{"formula": "monoclinic Ba2IrCuS4O2", "sg": "C2/m, No. 12", "xc": "MACE-MPA-0 (machine-learned potential)", "remark": "doubtful: the cell and its end members may not have kept one structure", "energy of mixing from Ba2IrCuO6 and Ba2IrCuS6 in the I4/m structure [meV/atom]": -11.86}